First-principles data

* Bi6Te6Se2S, isolated sheet: PBE (remark: doubtful: it includes the strain energy of another functional's geometry) mixing energy relative to isostructural Bi2Te2Se and Bi2Te2S sheets 2.131 meV/atom